* CoMn(PO4)2 (P1): r2SCAN+U NN P–O separation 1.49 Å, NN Mn–O separation 1.83 Å, NN Co–O separation 1.87 Å
* HfTaPt4 (C2/m, no. 12): r2SCAN NN Ta–Pt separation 2.73 Å, nearest-neighbour Pt–Pt distance 2.74 Å, NN Hf–Pt separation 2.81 Å
* Y8NiAg2 (C2/m, no. 12): r2SCAN NN Y–Ag separation 2.87 Å, NN Y–Ni separation 2.88 Å
* Tl3NdSb2Se6 (C2/m, no. 12): r2SCAN+rVV10 NN Sb–Se separation 2.87 Å, NN Nd–Se separation 2.95 Å, NN Tl–Se separation 3.23 Å